wurtzite GaN in P63mc, interstitial H next to interstitial N, charge +1, spin 1/2, about C1 symmetry, nucleus: Ga with 4 N at 1.95 to 1.97 Å, 2.91 Å from the atom with the most spin by PBEsol on HSE06 geometries (remark: the isotropic part lacks core polarization) → ⁶⁹Ga isotropic hyperfine coupling -9.18 MHz, ⁶⁹Ga anisotropic hyperfine parameter b (A∥ = a + 2b) 0.98 MHz
indium gallium zinc oxide in P2/m, no. 10, gallium–oxygen complex (Ga<sub>Zn</sub>–O<sub>i</sub>), Ga and Zn ordered in rows, charge 0, spin 1/2, about C1 symmetry, nucleus: Ga with 5 O at 1.88 to 1.92 Å, part of the defect, 1.88 Å from the atom with the most spin by HSE (remark: this charge is never the stable one; the isotropic part lacks core polarization) → ⁶⁹Ga isotropic hyperfine coupling -106 MHz, ⁶⁹Ga anisotropic hyperfine parameter b (A∥ = a + 2b) 2.33 MHz
β-Ga2O3 in C2/m, vacancy of Ga, charge -1, spin 1, on the Ga site with 4 O at a mean 1.84 Å, about C2h symmetry, nucleus: Ga with 6 O at 1.92 to 2.09 Å, 1.97 Å from the atom with the most spin, mean of 4 alike by PBEsol on HSE06 geometries (remark: the isotropic part lacks core polarization) → ⁶⁹Ga isotropic hyperfine coupling -46.9 MHz, ⁶⁹Ga anisotropic hyperfine parameter b (A∥ = a + 2b) 0.07 MHz